We ran r²SCAN on a Ga atom (bonded to 4 O; 2.44 Å from the defect) at interstitial H (charge -1; as a hydroxyl; nearest metals Ga at 2.4 Å, In at 2.5 Å, In at 2.7 Å, In at 2.9 Å and In at 3.1 Å) in amorphous InGaZnO4 (remark: such values missed their lab check; a learned potential made the glass; metals trap two of the electrons, and in HSE06 such forms are almost never as stable as charge +1; includes a lasting rearrangement of the glass) and found that its gallium-71 quadrupolar coupling C_Q is 21.0 MHz and its ηQ is 0.60.

We ran LAK on r2SCAN geometries on a Ga atom (bonded to 4 O; 3.99 Å from the defect) at an O vacancy (charge +2; the missing O was bonded to 1 In and 3 Zn; nearest metals Zn at 2.2 Å, Zn at 2.6 Å, In at 2.7 Å, Zn at 2.7 Å and Zn at 3.3 Å) in amorphous InGaZnO_x (In/Ga/Zn molar ratio 3/1/1) (remark: such values missed their lab check; a learned potential made the glass) and found that its gallium-71 quadrupolar coupling C_Q is -18.8 MHz.

When a Ga atom (bonded to 5 O at 1.85 to 1.97 Å) in amorphous Ga-Zn oxide (Ga:Zn = 1:1) (defect-free, quenched sample 2) is calculated with r²SCAN (remark: such values missed their lab check; a learned potential made the glass), the gallium-71 quadrupolar coupling C_Q is 23.3 MHz and the ηQ is 0.20.

We ran r²SCAN on a Ga atom (with a share of the trapped electrons; neighbours O at 1.87, 1.91 and 1.92 Å; nearest metal In at 2.67 Å; 1.65 Å from the defect) at an O vacancy (charge 0; the missing O was bonded to 1 In and 1 Ga; nearest metals Ga at 1.6 Å, In at 1.7 Å, Ga at 2.8 Å, Zn at 3.0 Å and Ga at 3.7 Å) in amorphous InGaZnO_x (In/Ga/Zn molar ratio 1/4/1) (remark: such values missed their lab check; a learned potential made the glass) and found that its gallium-71 quadrupolar coupling C_Q is -16.7 MHz and its ηQ is 0.60.

When a Ga atom (bonded to 5 O; 3.22 Å from the defect) at interstitial H (charge -1; as H on metal; nearest metals Zn at 1.7 Å, Zn at 1.7 Å, Ga at 2.5 Å, Zn at 3.0 Å and Ga at 3.2 Å) in amorphous InGaZnO_x (In/Ga/Zn molar ratio 1/1/2) is calculated with HSE06 on r2SCAN geometries (remark: such values missed their lab check; a learned potential made the glass; usually not the lowest form at this charge), the gallium-71 quadrupolar coupling C_Q is -9.5 MHz.

We ran LAK on r2SCAN geometries on a Ga atom (with a share of the trapped electrons; neighbours O at 1.88, 1.91 and 2.11 Å; nearest metal Ga at 2.44 Å; 1.47 Å from the defect) at an O vacancy (charge 0; the missing O was bonded to 3 Ga; nearest metals Ga at 1.5 Å, Ga at 1.8 Å, Ga at 2.1 Å, Ga at 3.2 Å and Ga at 3.5 Å) in amorphous In-Ga oxide (In:Ga = 1:5) (remark: such values missed their lab check; a learned potential made the glass; the sign means little, as η is near 1) and found that its gallium-71 quadrupolar coupling C_Q is -35.6 MHz and its ηQ is 0.91.

When a Ga atom (bonded to 4 O; 3.67 Å from the defect) at interstitial H (charge -1; as a hydroxyl; nearest metals Ga at 2.4 Å, Zn at 2.5 Å, In at 3.1 Å, Ga at 3.4 Å and Zn at 3.7 Å) in amorphous In-Ga-Zn oxide (In:Ga:Zn = 1:3:2) is calculated with LAK on r2SCAN geometries (remark: such values missed their lab check; a learned potential made the glass; it may ionize in a larger cell; metals trap two of the electrons, and in HSE06 such forms are almost never as stable as charge +1), the gallium-71 quadrupolar coupling C_Q is -10.2 MHz.

When a Ga atom (bonded to 4 O at 1.83 to 1.90 Å) (the higher in coupling of 2 such) in amorphous-phase Ga₂O₃ (pristine, quenched model 1) is calculated with r²SCAN (remark: such values missed their lab check; a learned potential made the glass), the gallium-71 quadrupolar coupling C_Q is -20.2 MHz and the ηQ is 0.29.

When a Ga atom (bonded to 5 O at 1.88 to 2.31 Å) in amorphous InGaZnO_x (In/Ga/Zn molar ratio 2/2/1) (pristine, quenched model 6) is calculated with LAK on r2SCAN geometries (remark: such values missed their lab check; a learned potential made the glass), the gallium-71 quadrupolar coupling C_Q is -10.3 MHz.

We ran r2SCAN with semicore states on a Ga atom (bonded to 5 O at 1.84 to 2.08 Å) in amorphous InGaZnO_x (In/Ga/Zn molar ratio 4/2/3) (pristine, quenched model 1) (remark: such values missed their lab check; a learned potential made the glass; the sign means little, as η is near 1) and found that its gallium-71 quadrupolar coupling C_Q is -20.4 MHz.

When a Ga atom (bonded to 5 O; 3.94 Å from the defect) at an O vacancy (charge 0; the missing O was bonded to 3 In and 1 Zn; nearest metals Zn at 1.8 Å, In at 1.9 Å, In at 2.1 Å, In at 2.2 Å and In at 3.6 Å) in amorphous InGaZnO_x (In/Ga/Zn molar ratio 2/1/1) is calculated with LAK on r2SCAN geometries (remark: such values missed their lab check; a learned potential made the glass; includes a lasting rearrangement of the glass), the gallium-71 quadrupolar coupling C_Q is 12.3 MHz.

We ran LAK on r2SCAN geometries on a Ga atom (neighbours O at 1.80, 1.82 and 1.87 Å; H at 1.69 Å; nearest metal Zn at 3.08 Å; 1.69 Å from the defect) at an O vacancy holding two H (charge +2; as one H on metal and a hydroxyl; the missing O was bonded to 2 Ga and 1 Zn; nearest metals Ga at 1.8 Å, Ga at 1.9 Å, Zn at 2.3 Å, Zn at 2.7 Å and Zn at 3.6 Å) in amorphous GaZnO_x (Ga/Zn = 1/2) (remark: such values missed their lab check; a learned potential made the glass) and found that its gallium-71 quadrupolar coupling C_Q is 19.5 MHz and its ηQ is 0.64.

When a Ga atom (bonded to 5 O; 2.43 Å from the defect) at an O vacancy holding two H (charge +2; as one H on metal and a hydroxyl; the missing O was bonded to 2 In and 1 Ga; nearest metals In at 2.1 Å, In at 2.4 Å, Ga at 2.4 Å, Ga at 3.2 Å and Zn at 3.5 Å) in amorphous InGaZnO_x (In/Ga/Zn molar ratio 3/1/2) is calculated with LAK on r2SCAN geometries (remark: such values missed their lab check; a learned potential made the glass), the gallium-71 quadrupolar coupling C_Q is 19.4 MHz.

We ran r²SCAN on a Ga atom (bonded to 4 O; 2.36 Å from the defect) at interstitial H (charge +1; as a hydroxyl; nearest metals Zn at 2.3 Å, Ga at 2.4 Å, Zn at 2.6 Å, Zn at 2.8 Å and Ga at 3.1 Å) in amorphous GaZnO_x (Ga/Zn = 2/1) (remark: such values missed their lab check; a learned potential made the glass) and found that its gallium-71 quadrupolar coupling C_Q is 16.9 MHz and its ηQ is 0.71.

We ran r²SCAN on a Ga atom (bonded to 4 O; to 5 O without the defect; 2.48 Å from the defect) at an O vacancy holding one H (charge +1; as H on metal; the missing O was bonded to 1 In and 3 Ga; nearest metals Ga at 1.8 Å, In at 2.0 Å, Ga at 2.5 Å, Ga at 2.7 Å and Ga at 3.0 Å) in amorphous In-Ga oxide (In:Ga = 1:1) (remark: such values missed their lab check; a learned potential made the glass) and found that its gallium-71 quadrupolar coupling C_Q is -13.5 MHz and its ηQ is 0.75.

When a Ga atom (bonded to 4 O at 1.83 to 1.89 Å) (the lower in coupling of 2 such) in amorphous InGaZnO_x (In/Ga/Zn molar ratio 1/2/1) (pristine, quenched model 4) is calculated with HSE06 on r2SCAN geometries (remark: such values missed their lab check; a learned potential made the glass), the gallium-71 quadrupolar coupling C_Q is -16.7 MHz.

When a Ga atom (bonded to 4 O at 1.84 to 1.88 Å) in amorphous InGaZnO_x (In/Ga/Zn molar ratio 5/1/3) (pristine, quenched model 4) is calculated with r2SCAN with semicore states (remark: such values missed their lab check; a learned potential made the glass), the gallium-71 quadrupolar coupling C_Q is 20.1 MHz.

We ran r²SCAN on a Ga atom (neighbours O at 1.81, 1.83 and 1.92 Å; H at 1.60 Å; nearest metal Ga at 3.06 Å; 1.6 Å from the defect) at an O vacancy holding two H (charge +2; as one H on metal and a hydroxyl; the missing O was bonded to 2 In and 2 Ga; nearest metals Ga at 2.0 Å, In at 2.2 Å, Ga at 2.2 Å, In at 2.7 Å and Ga at 3.4 Å) in amorphous InGaO_x (In/Ga = 3/1) (remark: such values missed their lab check; a learned potential made the glass) and found that its gallium-71 quadrupolar coupling C_Q is 19.6 MHz and its ηQ is 0.38.

When a Ga atom (bonded to 4 O; 2.98 Å from the defect) at interstitial H (charge -1; as a hydroxyl; nearest metals Zn at 2.5 Å, Zn at 2.6 Å, In at 2.7 Å, Ga at 3.0 Å and Zn at 3.0 Å) in amorphous In-Ga-Zn oxide (In:Ga:Zn = 1:3:6) is calculated with r²SCAN (remark: such values missed their lab check; a learned potential made the glass; it may ionize in a larger cell; metals trap two of the electrons, and in HSE06 such forms are almost never as stable as charge +1; includes a lasting rearrangement of the glass), the gallium-71 quadrupolar coupling C_Q is 19.5 MHz and the ηQ is 0.34.

When a Ga atom (bonded to 4 O at 1.84 to 1.94 Å) in amorphous Ga-Zn oxide (Ga:Zn = 5:1) (defect-free, quenched sample 1) is calculated with r²SCAN (remark: such values missed their lab check; a learned potential made the glass), the gallium-71 quadrupolar coupling C_Q is -12.8 MHz and the ηQ is 0.74.